Simulation summary

## rhombohedral Ba4AgTa3O12 (barium silver tantalum oxide) (R-3m)
HSE06 hybrid DFT results
theoretical E_g (with SOC): 3.36 eV

## rhombohedral K-Pt compound KPt4 (R-3m)
r2SCAN meta-GGA results
density ρ: 14.49 g/cm³
cohesive energy of the solid: 4.86 eV per atom
DOS at the Fermi level: 0.65 per eV per atom

## Ba2MgH6 (P-3m1)
HSE06 hybrid DFT results
theoretical bandgap: 3.9 eV

## orthorhombic ordered Mg0.5Zn0.5As (Pca2_1)
HSE06 hybrid DFT results
theoretical E_g (direct): 1.61 eV
theoretical E_g (with SOC): 1.28 eV

## triclinic Ag8Ru8O27 (silver ruthenium oxide) (P1), (001) face
r2SCAN meta-GGA results
surface energy γ: 0.8 J/m²

## orthorhombic Pb4La4Th5O20 (lead lanthanum thorium oxide) (Cmcm)
r2SCAN meta-GGA results
signed distance to the hull of all other phases (positive above): 84 meV/atom

## monoclinic NbMoTe3I (C2/m), (100) face
r2SCAN+rVV10 results
work function Φ: 4.8 eV

## trigonal Zr2CI2 (P-3m1)
r2SCAN+rVV10 results
bulk modulus: 52 GPa

## K3Al12O4N10 (P-42m)
r2SCAN+rVV10 results
net spin moment: 0.0 μ_B/atom

## orthorhombic Ga4(P2O7)3 (P2_12_12)
HSE06 hybrid DFT results
theoretical bandgap: 6.5 eV

## W9Si18N36F (P-6m2)
r2SCAN meta-GGA results
mean atomic volume: 11 A^3/atom

## tetragonal SrY5ZnS5 (strontium yttrium zinc sulfide) (P4/nmm), ion: S, by: vacancy, directions: 3
a learned potential (on structures that it relaxed and DFT didn't) results
activation energy for sulfur migration in all three dimensions by the vacancy mechanism, from a machine-learned interatomic potential: 3.16 eV